Computed values

r2SCAN run on Pd₃Ti (P6₃/mmc) finished: solar absorption efficiency of a flat surface = 38 %, plasmonic FOM (−Re ε/Im ε) at 633 nm = 0.00, reflectivity at 633 nm = 63 %, luminous transmittance in daylight (10 nm film) = 11 %, polarization-dependent reflectance difference (633 nm) = 1 points, principal plasma energy ratio ħω_p,mid/ħω_p,max = 0.88
r2SCAN run on AlZrSc (P6₃/mmc) finished: magnetization M = 0.00 μB per atom